| Formula | Symmetry | System | Method | Remark | Result |
|---|---|---|---|---|---|
| cubic copper | Fm-3m, no. 225 | Fe substituting for Cu at the (111) coherent twin boundary | DFT-r2SCAN | this method missed its lab check; an electronic state is unsure | change in fault energy per 1% of sites, estimated for a dilute random solid solution 1.3 mJ/m² |
| clean AlN(10-10) | - | surface N atom (bonded to H and 3 Al; level with the adsorbate-free surface's top heavy atom) beside reacted HF (split into F (on Al) and H (on N)), adsorption density 1.08 nm⁻² | PBEsol ΔSCF on r2SCAN+rVV10 geometries | its lab check passed, but had no case like this; other products may be lower | N 1s core-electron binding energy (CEBE) from the adsorbate-free substrate's vacuum level on a scale anchored to one measured line 402.45 eV; nitrogen 1s core-electron binding energy shift (ΔCEBE) from the same level in the substrate 1.10 eV |
| amorphous Ga-Zn-O with Ga:Zn = 1:5 | - | Zn atom (bonded to 3 O and 1 H; to 4 O without the defect; 1.75 Å from the defect) at an O vacancy holding two H (charge 0; as two H on metals; the missing O was bonded to 4 Zn; nearest metals Zn at 1.7 Å, Zn at 1.8 Å, Zn at 2.8 Å, Zn at 2.9 Å and Zn at 3.7 Å) | LAK on r2SCAN geometries | such values missed their lab check; a learned potential made the glass | zinc-67 quadrupolar coupling C_Q 17.0 MHz |
| hydrogen-passivated silicon (001) surface with 2×1 periodicity | - | reaction Si3H8(g) + H* → Si2H5* + SiH4(g) (exchange with a surface group; the molecule's Si atom gives one of its own H atoms to the leaving group, and takes the surface's) at a surface Si atom, lateral cell area of 2.36 nm² | r2SCAN+rVV10 | - | new Si-Si bond length in the product 2.35 angstrom; Si-H bond length of the newly formed bond in the product 1.49 angstrom |
| gas-phase dissociative electron attachment e⁻ + GeCl2(OEt) → GeCl2 + OEt⁻ | - | - | B2GP-PLYP-D3(BJ)//ωB97X-D3(BJ) | not checked against measurements | thermochemical threshold at 0 K 0.16 eV |
| a free-standing (001) film of 6 cation layers cut from polar orthorhombic (Pca21) HfO2 | - | polar axis c, 1×2 cell, with 2 × (OH⁻ added on the positive face and H⁺ added on the negative face), doped with 2 Sc for Hf and 1 O vacancy per 52 Å² cell, dopants in the middle layers | r2SCAN+rVV10 | not checked against measurements; sensitive to the arrangement of H; the k-mesh can miss a band edge | ionisation potential at the positive polar surface 6.70 eV; E_vac − E_VBM at the negative polar surface 7.08 eV; electron affinity (EA) on the face with positive polarisation charge 2.36 eV; electron affinity χ of the negatively poled surface 2.74 eV; theoretical bandgap energy (counting any surface states) 4.34 eV |
| vacant O site near the interface of the Hf0.5Zr0.5O2/SiO2 stack on the (001) face of Si | - | 1.7 Å into the amorphous SiO2 from interface 3, the second interface of SiO2 with Hf0.5Zr0.5O2, at a site bonded to 2 Si | TASK | one site in one model; not converged with the cell's size; the same calculation in HSE06 missed its lab check | defect effective U parameter centered on charge state +1 -1.95 eV |
| 7-layer stack of H-MoTe2 in AbA BcB CaC AbA BcB CaC AbA stacking | - | stacking notation starts at the bottom, capitals mark anions | rev-vdW-DF2 | not checked against measurements | valence band edge Ev relative to the vacuum above the top surface -5.062 eV; conduction band minimum relative to the top vacuum level -4.430 eV |
| InGaZnO4 | P2/m | Os on Ga's site, with its cations ordered, net spin 1 μB at charge +2 and 0 μB at charge +1 | DD-r2SCAN | the spin is unsure; such values missed their lab check | spectral width of the emission at T = 0 K (h⁺ capture, initial q = +1) 0.49 eV |
| interstitial O atom in the vicinity of the a-SiO2/a-InGaZnO4 interface | - | interface #2, 6.2 Å into a-InGaZnO4, bonds: In ×1, O ×1, Zn ×1 for charge +2 and Ga ×2, In ×1, Zn ×1 for charge -2 | TASK | one site in one model; the glass itself may hold the carrier; includes a wider rearrangement of the stack; the defect moves or rebonds away from this site; not converged with the cell's size; its depth differs with its charge; the same calculation in HSE06 missed its lab check | (0/-2) charge transition level above the a-InGaZnO4 VBM 0.92 eV |
| an SnS-type monolayer of GeS | - | at +2% strain along the zigzag axis with the other axis held, relaxed from a polar start | r2SCAN+rVV10 | not checked against measurements | shortest Ge–S bond length for 5-coordinate Ge 2.40 angstrom; largest Ge-S separation within the 5-atom coordination shell of Ge 3.51 angstrom |
| cubic rhodium aluminide | Pm-3m, no. 221 | zirconium on a rhodium site at an antiphase domain boundary lying on (110), 1/2[1-11] shift, after a sideways translation away from the ideal geometry | DFT-r2SCAN | - | zirconium Bader net charge at the nearest site to the fault plane 1.22 e; shortest interatomic distance from Zr at the site adjacent to the fault plane (closest site) 2.726 angstrom; Q_Bader(Zr), far from the fault 1.12 e; Zr nearest-neighbour distance far from the fault plane 2.728 angstrom; ΔV_rel at a site remote from the fault plane 12.4 Å^3 |
| 4H-silicon carbide | - | titanium in an interstitial position, 4H polytype, charge +1, spin 3/2, about C3v symmetry, nucleus: Ti with 6 C at 2.12 to 2.34 Å and 6 Si at 2.22 to 2.47 Å, part of the defect and with the most spin | r2SCAN on HSE06 geometries | - | Voronoi spin population of the atom 1.482 electrons |
| the aqueous cleavage of the Si-O bond of Si(OH)2F-OSi(OH)3 (a cluster model of SiO2) by HF with acetic acid | - | 3 further explicit waters, etchant at 1 mol/L, its parts already together, associative path | ωB97M-V/C-PCM//B3LYP-D4 | this method missed its lab check; the change with temperature is unreliable | log₁₀(k_TST/s⁻¹) per bond (80 °C, [preassociated etchant] = 1 M) 5.2 |
| a-InGaZnO (In:Ga:Zn = 1:1:4) | - | Ga atom (bonded to 4 O; 3.60 Å from the defect) at an O vacancy holding one H (charge +1; as H on metal; the missing O was bonded to 1 In and 3 Zn; nearest metals Zn at 1.7 Å, Zn at 1.9 Å, In at 2.2 Å, Zn at 2.5 Å and Ga at 3.6 Å) | HSE06 on r2SCAN geometries | such values missed their lab check; a learned potential made the glass; the sign means little, as η is near 1 | C_Q(⁷¹Ga) -11.7 MHz |
| one added water molecule (whole or as two hydroxyls) in amorphous In-Ga-Zn oxide (In:Ga:Zn = 4:1:1) | - | mean over sites beside voids, Fermi level at the conduction band minimum, against water vapour | DD-PBE0 | a learned potential made the glass; not checked against measurements, and a related check on crystals missed; without dispersion | formation energy (charge 0, as two hydroxyls) -1.19 eV; formation energy (charge 0, as a whole molecule) -0.50 eV |